First-principles data

Crystal & Space group & Theory & Reuss lower bound on the bulk modulus at T = 300 K from GGA-PBEsol [GPa] \\
\hline
NiGa & P213 & PBEsol, Reuss's bound at 300 K & 156.7 \\
cubic Rh3Pb3Sn4 & Im-3m & PBEsol, Reuss's bound at 300 K & 93.2 \\
tetragonal SrLaAlO4 & I4mm & PBEsol, Reuss's bound at 300 K & 151 \\
tetragonal Ga5Si11As4 & P-4m2 & PBEsol, Reuss's bound at 300 K & 78.8 \\